Simulation summary

Ge dangling bond (backed by two Ge and one Si) with B in place of the Ge near the interface of SiO2 on relaxed Si0.25Ge0.75(001), in the Si0.25Ge0.75, 0.5 Å away from interface 2 / HSE06 (remark: one site in one model; this method missed its lab check) / isotropic B-11 hyperfine coupling constant of the atom with the largest spin density, charge state -1: 107.8 MHz